Simulation summary

| Formula | Symmetry | System | Method | Nearest-neighbor Rh-C distance (charge state -4) [Å] | Distance of the Rh atom from the lattice site, charge -4 [Å] |
|---|---|---|---|---|---|
| silicon carbodiimide nitride (Si2CN4) | #41 | substitutional Rh on the C site | DFT-r2SCAN | 1.96 | 1.80 |